| formula | symmetry | case | functional | result |
|---|---|---|---|---|
| (100)-oriented Ag₂SnTe₃ surface | Cmc2₁ | t_film = 6.7 Å | HSE06 | avg. NN distance rNN 2.738 Å; z_max − z_min of the slab's atomic positions 4.775 Å; smallest interatomic separation 2.716 Å |
| (001)-oriented TaNb₂Si₆ surface | C222 | t_film = 6.6 Å | r2SCAN | avg. NN distance rNN 2.578 Å; z_max − z_min of the slab's atomic positions 4.456 Å; smallest interatomic separation 2.555 Å |
| (100)-oriented In₂GaAl₂Sb₅ surface | I4̄m2 | t_film = 6.7 Å | HSE06 | avg. NN distance rNN 2.718 Å; z_max − z_min of the slab's atomic positions 5.190 Å; smallest interatomic separation 2.660 Å |
| (101̄0)-oriented ScIrSn surface | P6̄2m | t_film = 6.5 Å | r2SCAN | avg. NN distance rNN 2.702 Å; z_max − z_min of the slab's atomic positions 4.875 Å; smallest interatomic separation 2.658 Å |
| Au6Ag2Zn3 | C2/m | (100) surface, 9.2 Å film | r2SCAN | avg. NN distance rNN 2.677 Å; z_max − z_min of the slab's atomic positions 8.175 Å; smallest interatomic separation 2.559 Å |
| (112̄0)-oriented PtPdNi₂ surface | R3m | t_film = 4.0 Å | r2SCAN | avg. NN distance rNN 2.448 Å; z_max − z_min of the slab's atomic positions 2.729 Å; smallest interatomic separation 2.243 Å |
| (110)-oriented MgZrNi₂ surface | Fm3̄m | t_film = 4.4 Å | r2SCAN | avg. NN distance rNN 2.491 Å; z_max − z_min of the slab's atomic positions 2.662 Å; smallest interatomic separation 2.452 Å |
| (110)-oriented ferroelectric orthorhombic HfO₂ surface | - | t_film = 3.6 Å | HSE06 | avg. NN distance rNN 1.976 Å; z_max − z_min of the slab's atomic positions 2.534 Å; smallest interatomic separation 1.904 Å |
| ScBiTe₃ | R3m | sheet, 1-layer-thick film | HSE06+D3 | avg. NN distance rNN 2.956 Å; height difference Δz between the highest and lowest atoms 7.152 Å; lattice parameter a 4.254 Å |
| MgTl2SiSe4 | I-42m | (100) surface, 4.0 Å film | HSE06 | avg. NN distance rNN 2.582 Å; z_max − z_min of the slab's atomic positions 2.442 Å; smallest interatomic separation 2.297 Å |
| (112̄0)-oriented BiInF₆ surface | R3̄ | t_film = 11.7 Å | PBEsol | avg. NN distance rNN 2.067 Å; z_max − z_min of the slab's atomic positions 12.01 Å; smallest interatomic separation 1.943 Å |
| (100)-oriented Fe₃RhPd₂ surface | Cmmm | t_film = 5.7 Å | PBEsol | avg. NN distance rNN 2.578 Å; z_max − z_min of the slab's atomic positions 3.847 Å; smallest interatomic separation 2.509 Å |